With r2SCAN, we obtain for BaMg2Si in P4/nmm a R(450 nm) of 52 %, a R(550 nm) of 52 %, a R(633 nm) of 48 % and a R(650 nm) of 47 %.